According to PBEsol on HSE06 geometries, substitutional Ge next to substitutional Zn in silicon (Si) (charge +1, spin 3/2, about C3v symmetry, nucleus: Si with 3 Si at 2.35 to 2.36 Å and 1 Ge at 2.39 Å, 3.95 Å from the atom with the most spin, mean of 3 alike) (remark: the ground state is unsure; probably depends on the cell's size; sensitive to the k-mesh; the isotropic part lacks core polarization) has a ²⁹Si Fermi contact term of -0.68 MHz and an anisotropic ²⁹Si hyperfine constant b (A∥ = a + 2b) of -1.27 MHz.